Calculated properties

Q: What does DFT-HSE06 give for CdHgSeTe in #26?
A: The unit cell dimension a is 4.504 angstrom, the unit cell dimension b is 7.774 angstrom, the lattice parameter c is 7.361 angstrom, the theoretical density is 6.695 g cm⁻³, the mean NN distance is 2.716 angstrom and the minimum atomic pair distance r_min is 2.680 angstrom.

Task: estimate the DFT-PBEsol result for GdScO3 in #11.
Answer: unit cell dimension a 5.936 angstrom, unit cell dimension b 3.856 angstrom, lattice parameter c 6.108 angstrom, theoretical density 6.062 g cm⁻³, mean NN distance 2.069 angstrom and cell angle beta (conventional cell) 101.4 degrees
Experimentally, GdScO3 (perovskite, Pnma) has a density of 6.638 g/cm³ (from unit-cell volume).

Q: What does DFT-r2SCAN give for an aluminum-on-boron substitution (Al_B) (9-fold site) in Ta3B4 in #71 (1/20 substitution)?
A: The unit cell dimension a is 3.177 angstrom, the unit cell dimension b is 3.307 angstrom, the lattice parameter c is 14.11 angstrom, the avg. dopant–NN distance (2 neighbors) is 2.046 angstrom and the volumetric strain based on volume per atom is 2.751 %.

Q: What does DFT-r2SCAN give for a nickel-on-silver substitution (Ni_Ag) (5-fold site) in Sr2PdAg3Sb4 in #115 (doped with 6.67% nickel)?
A: The unit cell dimension a is 4.694 angstrom, the lattice parameter c is 11.45 angstrom, the avg. dopant–NN distance (5 neighbors) is 2.560 angstrom and the volumetric strain based on volume per atom is -1.146 %.

Task: estimate the DFT-r2SCAN result for HgGa4P4Se in #8.
Answer: unit cell dimension a 6.763 angstrom, unit cell dimension b 3.905 angstrom and lattice parameter c 16.57 angstrom

Q: What does DFT-HSE06 give for an arsenic-on-antimony substitution (As_Sb) in CsCaSbBr6 in #149 (doped with 25% arsenic)?
A: The unit cell dimension a is 7.405 angstrom, the lattice parameter c is 8.085 angstrom, the avg. dopant–NN distance (6 neighbors) is 2.659 angstrom and the volumetric strain based on volume per atom is -1.432 %.

Task: estimate the r2SCAN+rVV10 result for SnGeBi2Te5 in R3m.
Answer: unit cell dimension a 4.327 angstrom and lattice parameter c 54.96 angstrom

Q: What does DFT-r2SCAN give for a gold-on-platinum substitution (Au_Pt) (site 1 of 2) in D024 TiPt3 (doped with 8.33% gold)?
A: The unit cell dimension a is 5.557 angstrom, the lattice parameter c is 9.113 angstrom, the avg. dopant–NN distance (12 neighbors) is 2.794 angstrom and the volumetric strain based on volume per atom is 0.912 %.

Q: What does DFT-r2SCAN give for Al3PAs2 in #5?
A: The unit cell dimension a is 12.54 angstrom, the unit cell dimension b is 5.607 angstrom and the lattice parameter c is 7.938 angstrom.

Q: What does DFT-r2SCAN give for In2Al3P3Sb2 in #160?
A: The unit cell dimension a is 4.173 angstrom, the lattice parameter c is 51.67 angstrom, the theoretical density is 4.136 g cm⁻³, the mean NN distance is 2.523 angstrom and the minimum atomic pair distance r_min is 2.378 angstrom.

Q: What does DFT-r2SCAN give for Ni substituting for Ru (next to 2 Mo, 5 Ru, 2 Ta and 4 W) in Ta2W2MoRu5 in P2/m (1 in 15)?
A: The unit cell dimension a is 6.865 angstrom, the unit cell dimension b is 2.948 angstrom, the lattice parameter c is 7.526 angstrom, the avg. dopant–NN distance (13 neighbors) is 2.835 angstrom and the volumetric strain based on volume per atom is -0.714 %.

Q: What does DFT-r2SCAN give for a cobalt-on-silicon substitution (Co_Si) in Cu2SiS3 in #36 (doped with 25% cobalt)?
A: The unit cell dimension a is 10.88 angstrom, the unit cell dimension b is 6.344 angstrom, the lattice parameter c is 6.075 angstrom, the avg. dopant–NN distance (4 neighbors) is 2.219 angstrom and the volumetric strain based on volume per atom is 0.098 %.

Task: estimate the DFT-r2SCAN result for Ba2ThAg2Se5 in #12.
Answer: unit cell dimension a 14.48 angstrom, unit cell dimension b 4.409 angstrom and lattice parameter c 10.35 angstrom

Task: estimate the DFT-r2SCAN result for a cadmium-on-zinc substitution (Cd_Zn) (site 3 of 3) in Zn7Al in #187 (1/21 substitution) (remark: doubtful: the k-mesh, or the interpolation on it, may be too coarse).
Answer: unit cell dimension a 5.211 angstrom, lattice parameter c 5.210 angstrom, avg. dopant–NN distance (12 neighbors) 2.914 angstrom and volumetric strain based on volume per atom 4.834 %

Task: estimate the DFT-r2SCAN result for Ti4N5 in #87.
Answer: unit cell dimension a 6.662 angstrom, lattice parameter c 4.127 angstrom, theoretical density 4.742 g cm⁻³, mean NN distance 2.039 angstrom and minimum atomic pair distance r_min 2.038 angstrom

Q: What does DFT-HSE06 give for Mn substituting for Zn in Zn2SiO4 in I-42d (1 in 12)?
A: The unit cell dimension a is 7.050 angstrom, the lattice parameter c is 6.479 angstrom, the avg. dopant–NN distance (4 neighbors) is 2.044 angstrom and the volumetric strain based on volume per atom is 0.704 %.

Q: What does DFT-r2SCAN give for Mo2AlC in #160?
A: The unit cell dimension a is 3.000 angstrom, the lattice parameter c is 20.32 angstrom, the theoretical density is 7.262 g cm⁻³, the mean NN distance is 2.275 angstrom and the minimum atomic pair distance r_min is 2.112 angstrom.

Q: What does DFT-r2SCAN give for O substituting for N (site 2 of 6) in ScGaAl4N6 in P3m1 (1 in 24)?
A: The unit cell dimension a is 3.170 angstrom, the lattice parameter c is 15.50 angstrom, the avg. dopant–NN distance (4 neighbors) is 1.969 angstrom and the volumetric strain based on volume per atom is 0.251 %.

Task: estimate the DFT-r2SCAN result for a lutetium-on-molybdenum substitution (Lu_Mo) in α-MoB2 in #191 (doped with 12.5% lutetium).
Answer: unit cell dimension a 3.039 angstrom, lattice parameter c 3.350 angstrom, avg. dopant–NN distance (12 neighbors) 2.455 angstrom and volumetric strain based on volume per atom 2.332 %

Task: estimate the DFT-PBEsol result for a (11-20) thin film of Co2Ni7 (film thickness ~8 Å, {211}-oriented with respect to the parent cubic axes).
Answer: unit cell dimension a 6.001 angstrom, unit cell dimension b 7.347 angstrom, mean NN distance 2.388 angstrom and z_max − z_min of the atomic positions 7.546 angstrom

Q: What does DFT-r2SCAN give for a strontium-on-barium substitution (Sr_Ba) (5-fold site) in Ba5Al5Si in #187 (1/15 substitution)?
A: The unit cell dimension a is 5.994 angstrom, the lattice parameter c is 11.02 angstrom, the avg. dopant–NN distance (5 neighbors) is 3.434 angstrom and the volumetric strain based on volume per atom is -0.951 %.

Q: What does DFT-r2SCAN give for an antimony-on-tin substitution (Sb_Sn) (site 2 of 2) in Sr9Sn3O2 in #164 (1/6 substitution)?
A: The unit cell dimension a is 7.375 angstrom, the lattice parameter c is 9.046 angstrom, the avg. dopant–NN distance (12 neighbors) is 3.711 angstrom and the volumetric strain based on volume per atom is -0.411 %.

Task: estimate the DFT-r2SCAN result for MoPt2 in #63.
Answer: unit cell dimension a 8.326 angstrom, unit cell dimension b 4.829 angstrom and lattice parameter c 4.525 angstrom

Q: What does r2SCAN+D3(BJ) give for Zr4Se3Te5 in #6?
A: The unit cell dimension a is 6.582 angstrom, the unit cell dimension b is 3.908 angstrom, the lattice parameter c is 13.52 angstrom, the theoretical density is 5.920 g cm⁻³, the mean NN distance is 2.772 angstrom and the cell angle beta (conventional cell) is 90.21 degrees.

Task: estimate the DFT-r2SCAN result for a copper-on-rhodium substitution (Cu_Rh) in NbRh in #123 (1/16 substitution).
Answer: unit cell dimension a 2.841 angstrom, lattice parameter c 3.860 angstrom, avg. dopant–NN distance (12 neighbors) 2.803 angstrom and volumetric strain based on volume per atom -0.332 %

Q: What does DFT-r2SCAN give for TiNbC in #160?
A: The unit cell dimension a is 6.136 angstrom and the lattice parameter c is 15.06 angstrom.

Task: estimate the DFT-r2SCAN result for a 2D form of NbTe3.
Answer: unit cell dimension a 3.673 angstrom, unit cell dimension b 8.672 angstrom and z_max − z_min of the atomic positions 4.470 angstrom

Task: estimate the DFT-r2SCAN result for Mg2YIn3 in Cmmm.
Answer: unit cell dimension a 4.557 angstrom, unit cell dimension b 13.88 angstrom, lattice parameter c 4.470 angstrom, theoretical density 5.661 g cm⁻³, mean NN distance 3.140 angstrom and minimum atomic pair distance r_min 3.111 angstrom

Task: estimate the DFT-r2SCAN result for Ge substituting for Sn in SnZnCrSe4 in Imma (1 in 4).
Answer: unit cell dimension a 7.651 angstrom, unit cell dimension b 7.681 angstrom, lattice parameter c 10.93 angstrom, avg. dopant–NN distance (6 neighbors) 2.695 angstrom and volumetric strain based on volume per atom -1.588 %

Task: estimate the DFT-r2SCAN result for BaVNiP2 in #119.
Answer: unit cell dimension a 3.904 angstrom, lattice parameter c 12.78 angstrom, theoretical density 5.268 g cm⁻³, mean NN distance 2.526 angstrom and average bond length from P to its 4 closest atoms 2.312 angstrom

Q: What does DFT-r2SCAN give for AgIn4SbSe8 in #160?
A: The unit cell dimension a is 8.151 angstrom and the lattice parameter c is 19.86 angstrom.

Task: estimate the DFT-r2SCAN result for Ge substituting for Sn (9-fold site) in Sr3Ga2Sn3 in P21/m (1 in 12).
Answer: unit cell dimension a 4.706 angstrom, unit cell dimension b 16.00 angstrom, lattice parameter c 6.566 angstrom, avg. dopant–NN distance (2 neighbors) 2.698 angstrom and volumetric strain based on volume per atom -1.090 %